Simulation summary

Formula	Case	Method	Remark	Result
hydroxyl-terminated monoclinic HfO₂ (-111) (terminal OH: 2.3 nm⁻², bridging OH: 2.3 nm⁻², H₂O: 2.3 nm⁻²)	Sn atom (in C6H18N3Sn; bonded to 3 N, and to 3 O of the surface) of the adsorbed product of the step O-H* + Sn(NMe2)4 → O-Sn(NMe2)3* + HNMe2, adsorbed at an areal density of 0.76/nm²	PBEsol ΔSCF on r2SCAN+rVV10 geometries	not checked against measurements; the product may have lower forms	Sn 3d5/2 CLS relative to Sn with 4 N neighbors in gaseous Sn(N(CH3)2)4 -0.50 eV
bare TiN(100) surface	Sn atom (in C6H18N3Sn; bonded to 3 N) of the adsorbed product of the step Sn(NMe2)4 → Sn(NMe2)3* + NMe2*, adsorbed at an areal density of 0.86/nm²	RPBE ΔSCF on r2SCAN+rVV10 geometries	not checked against measurements; the product may have lower forms	core-level Sn 3d5/2 binding-energy shift (relative to Sn bonded to 4 N in gaseous Sn(NMe2)4, after adding the adsorbate-free surface's work function) -2.04 eV
hydroxylated wz-ZnO(0001) (5.6 μ-OH nm⁻²)	Sn atom (in C5H14NOSn; bonded to O, C and N, and to 2 O of the surface) of the adsorbed product of the step O-Sn(iPr)(NMe2)2* + H2O → O-Sn(iPr)(NMe2)(OH)* + HNMe2 (earlier: Sn(iPr)(NMe2)3 binds at O-H and loses NMe2 as HNMe2), adsorbed at an areal density of 0.92/nm²	r2SCAN ΔSCF on r2SCAN+rVV10 geometries	not checked against measurements; the slab has an unscreened polarization field; the product may have lower forms	core-level Sn 3d5/2 binding-energy shift (relative to Sn bonded to 3 N and C in gaseous Sn(iPr)(NMe2)3) -2.00 eV; initial-state part of the Sn 3d5/2 shift (relative to Sn bonded to 3 N and C in gaseous Sn(iPr)(NMe2)3) -1.10 eV; final-state (screening) part of the Sn 3d5/2 shift (relative to Sn bonded to 3 N and C in gaseous Sn(iPr)(NMe2)3) -0.90 eV
clean α-Al₂O₃(0001)	Sn atom (bonded to 3 Cl, and to 2 O of the surface) of intact adsorbed SnCl4, adsorbed at an areal density of 0.73/nm²	PBEsol ΔSCF on r2SCAN+rVV10 geometries	not checked against measurements; partly dissociated, with a bond stretched by over 18%; at best metastable, as a reacted form is lower; less sure, as electrons probably drifted into a level that the hole pulls down	Sn 3d5/2 CLS relative to Sn coordinated to 4 Cl in an isolated SnCl₄ molecule -2.32 eV
(2×2)-O_fcc/Ir(111) at θ_O = 0.25	Sn atom (bonded to 4 Cl, and to Ir of the surface) of intact adsorbed SnCl4, adsorbed at an areal density of 0.98/nm²	RPBE ΔSCF on r2SCAN+rVV10 geometries	not checked against measurements; at best metastable, as a reacted form is lower	XPS chemical shift of Sn 3d5/2 vs. Sn bonded to 4 Cl in SnCl₄(g) (adsorbate-free surface work function added) -3.50 eV
hydroxylated β-Ga2O3(010), with 5.8 terminal OH and 5.8 bridging OH per nm²	Sn atom (in C4H13N2OSn; bonded to 2 N and O, and to 3 O of the surface) of the adsorbed product of the step O-Sn(NMe2)3* + H2O → O-Sn(NMe2)2(OH)* + HNMe2 (earlier: Sn(NMe2)4 binds at O-H and loses NMe2 as HNMe2), coverage 0.73 per nm²	PBEsol ΔSCF on r2SCAN+rVV10 geometries	not checked against measurements; the product may have lower forms	Sn 3d5/2 CLS relative to Sn with 4 N neighbors in gaseous Sn(N(CH3)2)4 0.07 eV